Computed values

Task: estimate the HSE06 result for strontium americium titanium oxide (Sr₂AmTiO₆) [P4/mmm].
Answer: theoretical E_g^dir 2.67 eV

Q: What does HSE06 give for strontium tin oxide (SrSn₄O₉) [P321]?
A: The theoretical bandgap energy is 3.57 eV.

Task: estimate the r2SCAN+rVV10 result for titanium molybdenum telluride (Ti₄MoTe₄) [I4/m].
Answer: maximum local moment m_max 0.77 Bohr magnetons, magnetization 0.00 T, magnitude of the spin polarisation P at the Fermi energy 0.00 % and energy gain of the FM state over the most stable alternative spin configuration -31 meV per magnetic atom

Q: What does r2SCAN, at 300 K with vibrations give for barium vanadium oxide (BaV₃O₈) [P2₁/m]?
A: The vibrationally corrected r²SCAN volume at 300 K is 13.61 A^3/atom.

Q: What does r2SCAN+rVV10 give for barium samarium indium selenide (Ba₂SmInSe₅) [Cmc2₁] (remark: 4f moments left out)?
A: The magnetic moment is 0.00 μ_B/atom.

Q: What does the Boltzmann equation for a metal (r2SCAN, scaled by Ziman's formula, with PBEsol's spin-orbit correction) give for hafnium zirconium nitride (HfZr₂N₃) [P3̄m1]?
A: The phonon-limited electrical resistivity at 77 K from the Ziman formula is 1.88 micro-ohm cm.

Task: estimate the r2SCAN result for intermetallic MnAu₅(1 2 1) surface [Pmmn].
Answer: surface energy γ 1.13 J/m2

Q: What does r2SCAN+U give for tin vanadium oxide (SnVO₄) [Cmmm]?
A: The average volume per atom is 10.9 A^3/atom.

Task: estimate the Boltzmann equation in r2SCAN+rVV10 result for CdAlSbTe [R3m].
Answer: off-diagonal share of the lattice thermal conductivity at 300 K from r2SCAN Boltzmann transport 0.47 %, κ_L,max/κ_L,min at 300 K (r2SCAN, BTE) 1.40, κ_lat along the lowest-conductivity axis (T = 300 K, BTE, r²SCAN) 6.47 W/m-K, average frequency-normalised phonon linewidth at 300 K (Boltzmann transport, r2SCAN) 1.01 % and average lattice thermal conductivity at 300 K from the Boltzmann transport equation with r2SCAN 8.18 W/m-K

Q: What does r2SCAN give for cadmium metagermanate(0 1 0) surface [C2/c]?
A: The valence band maximum below the vacuum level is 7.10 eV.

Task: estimate the r2SCAN, for one domain at 0 K result for Ca3Si9B36C [R3m].
Answer: absolute c-axis piezoelectric strain coefficient d_33 0.0 pC/N

Task: estimate the r2SCAN result for manganese molybdenum nitride (MnMoN₂) [Pbcm].
Answer: maximum local moment m_max 3.82 Bohr magnetons, magnetization 0.00 T and energy gain of the FM state over the most stable alternative spin configuration -305 meV per magnetic atom

Q: What does r2SCAN give for the (20-21) surface of Nd2Zn6Ge3 [P-62m]?
A: The surface energy γ is 1.14 J/m2.

Task: estimate the r2SCAN result for dolomite CaMg(CO3)2 [R-3].
Answer: lattice thermal conductivity along the a axis at 300 K from the Boltzmann transport equation with r2SCAN 7.63 W/m-K, lattice thermal conductivity along the b axis at 300 K (BTE, r2SCAN) 7.63 W/m-K, lattice thermal conductivity κ_L in the c direction at 300 K from the phonon BTE with the r2SCAN functional 6.25 W/m-K, phonon mean free path at 50% cumulative lattice thermal conductivity at 300 K (BTE, r2SCAN) 18.0 nm, Tr(κ_L)/3 of the isotopically pure material at 300 K (BTE, r2SCAN functional) 7.22 W/m-K and τ_4ph⁻¹/τ_tot⁻¹ for heat-carrying modes (r2SCAN-BTE, T = 300 K) 14.3 %
Measurements on CaMg(CO3)2 (R-3) find a thermal conductivity of 4.7 W/(m K) (dolomite, single crystal, in the basal plane, 298 K) and a thermal conductivity of 4.3 W/(m K) (dolomite, single crystal, along c, 298 K).

Q: What does r2SCAN give for RbNbO(P2O7) [P21/c]?
A: The average volume per atom is 15.6 A^3/atom.

Task: estimate the r2SCAN+rVV10 result for the (100) surface of Zr3Cd2O [P4132].
Answer: E_vac − E_F 3.79 eV